Simulation summary

Calculations on an iodine dopant on a selenium site (I$_{Se}$) (site 3 of 3) in monoclinic La$_6$GeSe$_5$ (C2/m, no. 12) (substitution level 1/15) with r2SCAN+SOC yield a density of states within about 0.4 eV of the Fermi energy of 0.517 states/eV per atom.